Simulation summary

P2S3 (Pnma), on the lattice of P2Se3
functional: PBE+D3(BJ)
electron effective mass: 0.37 mₑ

AlBNP (P-6m2, #187)
functional: LDA
electron effective mass: 0.19 mₑ

Al4Te2SeS (Pm, #6)
functional: PBE
remark: doubtful
electron effective mass: 0.57 mₑ

PbCu2GeS4 (I-4, #82), (001) biaxial strain, ε∥ = +2.4%, ε⊥ = 0
functional: r2SCAN
remark: doubtful
electron effective mass: 0.52 mₑ

Zr2SrBaO6 (Cmcm, #63), (001) biaxial strain, ε∥ = +1.6%, ε⊥ = 0
functional: PBE
electron effective mass: 0.62 mₑ

K2Te3 (Pnma, #62), applied [010]–[001] shear of +3.6%
functional: BLYP
electron effective mass: 0.24 mₑ

SnTi3O8 (C2/m, #12), (001) plane strained biaxially by +1.2%
functional: GFN1-xTB (tight binding)
electron effective mass: 1.04 mₑ

anatase-type SnO2 (I41/amd)
functional: r2SCAN
electron effective mass: 0.23 mₑ
measured: SnO2 (rutile, P42/mnm): electron mass 0.24 m_e